{"compound": "cubic CoSi2", "space_group": "Fm-3m, No. 225", "system": "Cu impurity, chemical potentials bounded by the elemental phases or spontaneous vacancy formation, competing compounds not considered", "method": "optB86b-vdW on r²SCAN geometries", "remark": "the same calculation in r2SCAN missed its lab check; this route is in doubt", "equilibrium activation energy of diffusion by Co vacancies, from its most stable site (Co-rich) [eV]": 5.23, "equilibrium activation energy of diffusion by Si vacancies, from its most stable site (Co-rich) [eV]": 2.85, "equilibrium activation energy of diffusion by Co vacancies, from its most stable site (Si-rich) [eV]": 3.31, "equilibrium activation energy of diffusion by Si vacancies, from its most stable site (Si-rich) [eV]": 4.96}
{"compound": "bare Si(001) slab with the (2×1) reconstruction", "system": "band of the wag of SiH2 bonded to C and Ge (mixed with the rock of CH3 bonded to Si; one mode per cell) at the reacting site after the step SiH3CH3(g) → SiH2CH3* + H* (at neighbouring atoms of two dimers in one row (bare Ge and bare Ge)), supercell cross-section 2.4 nm²", "method": "GGA-PBEsol", "remark": "not checked against measurements; the product may have lower forms", "infrared intensity (per cell, field normal to the surface) [km/mol]": 7.9}